Computed values

formula & symmetry & system & functional & result & experiment \\
\hline
manganese aluminum & Pm$\bar{3}$m & +0.75% uniaxial strain parallel to [111] & PBEsol & density of states N(E) averaged over approximately E$_{F}$ ± 0.2 eV 1.054 states/eV per atom; average Fermi velocity 2.629 10⁵ m/s; spin polarization near E$_{F}$ -83.08 %; maximum atom-resolved spin moment 1.852 μB; elastic strain energy 0.549 meV/atom; uniaxial stress σ (positive in tension) 2.013 GPa & unstrained MnAl (τ, P4/mmm): ordered moment 1.94 μB (for Mn) \\
sodium aurate & Cmcm & - & AM05 & average electron effective mass 0.79 mₑ & - \\